{"formula": "S diffusion toward the bulk at the Si/Ti-terminated (131) face of TiSi2 in the C54 phase", "case": "axes a < b < c, 1.4 S atoms/nm², from its most stable site on the surface to that 2.15 to 4.3 Å deep", "xc": "r2SCAN+rVV10 + harmonic transition-state theory on rescaled rev-vdW-DF2 geometries and vibrations", "remark": "not checked against measurements; rough, as the saddle is mainly a motion of other atoms; the saddle leads to a state with a displaced host atom", "log10 k (k in s⁻¹) at 200 °C": -45.5, "log10 k (k in s⁻¹) at 300 °C": -35.3, "log10 k (k in s⁻¹) at 400 °C": -28.2}
{"formula": "borophosphosilicate glass with a 3:2:14 molar ratio of boron to phosphorus to silicon (model composition Si28B6P4O75)", "case": "reaction B-O + H2S → B-SH + H-O of one molecule with one B-O bond, single site picked for low TS energy, d(B–O) = 1.37 Å, attacked B coordination 3 O, leaving O coordination 1 B + 1 Si, ∠B–O–Si = 127°", "xc": "transition-state theory on r2SCAN+rVV10", "remark": "not checked against measurements; the glass is a bond-switching model; may be several orders of magnitude too high; no tunnelling or back reaction", "log10 of the rate constant in s⁻¹ from the pre-reaction complex at 25 °C": -6.4, "log10 of the rate in s⁻¹, normalized per bond, at the equilibrium gas loading for 1 bar and 25 °C": -12.7}
{"formula": "S out-diffusion at the Ta(110) surface", "case": "S coverage 1.6 nm⁻², lowest-energy subsurface site (depth ≤ 2.15 Å) → lowest-energy adsorption site", "xc": "r2SCAN+rVV10 + harmonic transition-state theory on rescaled rev-vdW-DF2 geometries and vibrations", "remark": "not checked against measurements; a host atom moved far off its site; the saddle leads to a state with a displaced host atom", "log10 k (k in s⁻¹) at 200 °C": 9.8, "log10 k (k in s⁻¹) at 300 °C": 10.4, "log10 k (k in s⁻¹) at 400 °C": 10.7}
{"formula": "inward migration of O at the TaSi2(10-12) surface with Si termination", "case": "O coverage 9.8 nm⁻² (10 per cell), least strongly bound atom, lowest-energy adsorption site → lowest-energy subsurface site (depth ≤ 2.15 Å), others stay on the surface", "xc": "r2SCAN+rVV10 + harmonic transition-state theory on rescaled rev-vdW-DF2 geometries and vibrations", "remark": "not checked against measurements; metastable, as a structure with one of the layer's atoms under the surface lies lower; a whole plane shifted sideways, so it may depend on the slab's size", "log10 k (k in s⁻¹) at 200 °C": -12.0, "log10 k (k in s⁻¹) at 300 °C": -7.6, "log10 k (k in s⁻¹) at 400 °C": -4.5}